Calculated properties

crystal; case; method; remark; ΔG of the product complex vs. separated reactants (25 °C) [kJ/mol]
Ga–P oxidation by H2O2(aq) in GaP modeled as the Ga(OH)2(H2O)-PH2 cluster; 6 extra explicit H2O, [etchant] = 1 M, multistep oxidation pathway; r²SCAN-D4/SMD//B3LYP-D4; "this method missed its lab check; includes the metal's uptake of water; the metal may hold too few waters"; -368.7
the aqueous cleavage of the Ge-Ge bond of Ge(OH)2F-GeH3 (a cluster model of germanium) by water; 3 further explicit waters, in pure water, associative path; ωB97M-V/SMD//B3LYP-D4; "this method missed its lab check; a structure keeps a stray imaginary mode"; 26.9
cleavage of the Ge–O bond by aqueous HF2⁻ in the Ge(OGeH3)(OH)2-OGeH3 cluster model of GeO2; associative attack at 1 molar etchant, with 3 more water molecules included explicitly; LC-ωPBE-D3(BJ)/SMD//B3LYP-D4; this method missed its lab check; 3.2
aqueous-phase scission of the vanadium–oxygen bond in VO(OH)2-OVO(OH)2 (a molecular model for V2O5) by HF; explicit solvation by 3 further H2O, 1 mol dm⁻³ etchant, mechanism in which the metal first coordinates the new ligand; ωB97M-V/SMD//B3LYP-D4; "this method missed its lab check; includes the metal's uptake of water; the metal may hold too few waters; forms with a further bridge, which can be much lower, were left out"; 30.3
the aqueous cleavage of the Ge-Ge bond of Ge(GeH3)3-GeH3 (a cluster model of germanium) by water (helped by H3PO4); 3 further explicit waters, etchant at 1 mol/L, direct path with no adduct; r²SCAN-D4/SMD//B3LYP-D4; "this method missed its lab check; a structure keeps a stray imaginary mode"; 62.2
Si-O bond breaking by acid hydrolysis (H3O⁺, aqueous) in the Si(OH)2F-OSi(OH)3 cluster model of SiO2; associative attack at 1 molar etchant, with 6 more water molecules included explicitly; r²SCAN-D4/SMD//B3LYP-D4; "this method missed its lab check; probably too high, as the hydronium must stay beside the bond"; 17.6
F⁻-induced Si–N bond scission in Si(NH2)3-NH2 (a cluster representing silicon nitride) in water; associative attack at 1 molar etchant, with 2 more water molecules included explicitly; PBE0-D3(BJ)/SMD//B3LYP-D4; this method missed its lab check; 2.9
aqueous cleavage of the B-O bond of B(OH)2-OPO(OH)2 (a cluster model of borophosphosilicate glass) by H3PO4; associative attack at 1 molar etchant, with 3 more water molecules included explicitly; PBE0-D3(BJ)/SMD//B3LYP-D4; this method missed its lab check; -10.2
wet-etch cleavage of the Si-C bond of SiF3-CH2NH2 by OH⁻ in water (cluster stand-in for an as-deposited or plasma-exposed low-k film); associative attack at 1 molar etchant, with 3 more water molecules included explicitly; ωB97M-V/C-PCM//B3LYP-D4; this method missed its lab check; -181.2
aqueous cleavage of the Si-P bond of SiH2(OH)-PH2 (a cluster model of phosphorus-doped silicon) by water (helped by NH3); associative attack at 1 molar etchant, with 3 more water molecules included explicitly; ωB97M-V/SMD//B3LYP-D4; this method missed its lab check; -56.0
the aqueous cleavage of the Si-Si bond of SiH2(OH)-SiH3 (a cluster model of silicon) by water (helped by NH3); 3 further explicit waters, etchant at 1 mol/L, associative path; ωB97M-V/C-PCM//B3LYP-D4; this method missed its lab check; -80.7
aqueous HF + H3PO4 etch step that breaks the Si-O bond of the SiO2 model cluster Si(OSiH3)3-OSiH3; associative mechanism, 3 additional explicit waters, preformed etchant complex at 1 mol/L; ωB97M-V/C-PCM//B3LYP-D4; this method missed its lab check; 33.0